Simulation summary

- thermal atomic layer deposition of Cu on Cu(111) with Cu(P(CH₃)₃)(acac) as precursor and O₃ as co-reactant, doses: 10 Pa for 2 s then 100 Pa for 10 s, with 5 s purges, acac: acetylacetonate: a mean-field microkinetic model on RPBE//rev-vdW-DF2 (worse than guessing on published processes) (remark: this model missed its lab check; the growth of metal is probably false, as such processes give oxides; the model has no sink for the precursor's carbon, so any that stays limits growth; saturation is unsure, as dense layers rebuild the surface; no growth of Cu; that may be false, as this functional puts deposition too far uphill) net growth per cycle of copper at a deposition temperature of 400 °C 0.00 atoms/nm²